First-principles data

When a carbon substitutional on oxygen (C_O) in alpha-Al₂O₃ (total spin moment of 1 μB in the -1 charge state and 0 μB in the -2 charge state, with a metastable structure in the -2 charge state) is calculated with DFT-HSE06, the transition level above valence band (-1/-2) is 5.57 eV and the transition level below conduction band (-1/-2) is 2.54 eV.
We ran DFT-HSE06 on O on As's site in Ga7AlAs8 (F-43m) (an ordered alloy, on the 16e site with 1 Al + 3 Ga neighbours at a mean 2.45 Å) (remark: spin-orbit coupling matters here, and is left out; this method missed its lab check) and found that its transition level above valence band (+1/-1) is 0.96 eV and its transition level below conduction band (+1/-1) is 0.52 eV.
We ran DD-r2SCAN on a boron–vacancy defect pair (B_Si–Vac_O) in orthorhombic Si₂N₂O (Cmc2₁) (ground-state structure at each charge state q) (remark: not checked against measurements) and found that its transition level above valence band (0/-1) is 4.95 eV, its pressure coefficient of the transition level's height above the valence band (0/-1) is 6 meV/GPa and its pressure coefficient of the transition level's depth below the conduction band (0/-1) is 57 meV/GPa.
When a cerium substitutional on boron (Ce_B) in monoclinic Al₇BN₈ (Cm) (chemically ordered alloy) is calculated with DD-RSH-CAM (remark: not converged with the cell's size; less sure for a partly filled d or f shell; the carriers may be the host's own; a charge may not be stable; not checked against measurements), the transition level above valence band (0/-2) is 5.33 eV and the transition level below conduction band (0/-2) is 0.57 eV.
We ran DFT-HSE06 on a calcium–calcium defect pair (Ca_Ga–Ca_Ga) in wurtzite GaN (ground-state structure at each charge state q) (remark: the pair may not be bound; not checked against measurements) and found that its transition level above valence band (-1/-2) is 1.27 eV, its pressure coefficient of the transition level's height above the valence band (-1/-2) is 3 meV/GPa and its pressure coefficient of the transition level's depth below the conduction band (-1/-2) is 36 meV/GPa.
When a silicon substitutional on antimony (Si_Sb) in stibnite (Sb₂S₃) (at the 4c position, 5 × S at ⟨d⟩ = 2.70 Å) is calculated with DD-RSH-CAM (remark: this method missed its lab check), the transition level above valence band (+1/-1) is 1.42 eV and the transition level below conduction band (+1/-1) is 0.39 eV.
When complex of Y_W and a nearby H adatom in unsupported monolayer 2H-WS₂ is calculated with r2SCAN+rVV10+SOC (remark: the same atoms are lower as another defect; such values missed their lab check), the transition level above valence band (-1/-2) is 1.72 eV, the transition level below conduction band (-1/-2) is -0.01 eV and the transition level relative to the vacuum level (-1/-2) is -4.00 eV.
When a magnesium–vacancy defect pair (Mg_Al–Vac_O) in rhombohedral LaAlO₃ (ground-state structure at each charge state q) is calculated with DFT-r2SCAN (remark: not checked against measurements), the transition level above valence band (0/-1) is 3.38 eV.
We ran DFT-HSE06 on Nb on Hf's site next to interstitial H in monoclinic HfO2 (P21/c) (net spin 0 μB at charge +2 and 1 μB at charge +1, in a metastable form at charge +1) (remark: the pair isn't bound at some charges) and found that its transition level above valence band (+2/+1) is 3.58 eV and its transition level below conduction band (+2/+1) is 2.14 eV.
We ran DD-r2SCAN on a vanadium substitutional on yttrium in bixbyite Y₂O₃ (Y site type: 6 × O at mean 2.28 Å, spin polarization 0 μB at q = +2 and 1 μB at q = +1) and found that its transition level above valence band (+2/+1) is 2.34 eV and its transition level below conduction band (+2/+1) is 4.48 eV.
When free-standing 2H-WSe₂ monolayer with Ca at the W site is calculated with dielectric-dependent range-separated hybrid r2SCAN (remark: such values missed their lab check), the transition level above valence band (-1/-2) is 2.17 eV, the transition level below conduction band (-1/-2) is 0.41 eV and the transition level relative to the vacuum level (-1/-2) is -3.60 eV.
When a magnesium–fluorine defect pair (Mg_Si–Fᵢ) in 4H-SiC (k configuration on the Si sublattice, M(q = 0) = 1 μ_B, M(q = -1) = 0 μ_B) is calculated with DFT-r2SCAN (remark: this method missed its lab check), the transition level above valence band (0/-1) is 0.81 eV and the transition level below conduction band (0/-1) is 1.79 eV.
We ran DD-r2SCAN on a gallium–silicon defect pair (Ga_As–Si_As) in zinc-blende GaAs (ground-state structure at each charge state q) (remark: the spin is unsure) and found that its transition level above valence band (0/-1) is 0.34 eV, its pressure coefficient of the transition level's height above the valence band (0/-1) is 1 meV/GPa and its pressure coefficient of the transition level's depth below the conduction band (0/-1) is 113 meV/GPa.
We ran DD-r2SCAN on a substitutional chlorine atom (Cl_C) in diamond (C) (spin-polarized, total moment 2 μB at charge state +1 and 3 μB at charge state 0) (remark: the spin is unsure) and found that its transition level above valence band (+1/0) is 2.75 eV and its transition level below conduction band (+1/0) is 2.83 eV.
We ran dielectric-dependent range-separated hybrid r2SCAN on substitutional F on the S site in a freestanding puckered SnS monolayer (remark: the defect holds the carrier little better than the perfect sheet does; such values missed their lab check) and found that its transition level above valence band (-1/-2) is 2.92 eV, its transition level below conduction band (-1/-2) is 0.17 eV and its transition level relative to the vacuum level (-1/-2) is -2.75 eV.
We ran HSEsol on a silver–vacancy defect pair (Ag_Zn–Vac_Zn) in sphalerite (ZnS) (ground-state structure at each charge state q) (remark: not checked against measurements) and found that its transition level above valence band (-1/-2) is 1.49 eV, its pressure coefficient of the transition level's height above the valence band (-1/-2) is -27 meV/GPa and its pressure coefficient of the transition level's depth below the conduction band (-1/-2) is 85 meV/GPa.